Simulation summary

| Compound | Symmetry | Functional | net spin moment [μB per atom] |
|---|---|---|---|
| rhombohedral ordered Mg₀.₅Hg₀.₅O | R3̄m, No. 166 | r2SCAN+rVV10 | 0.00 |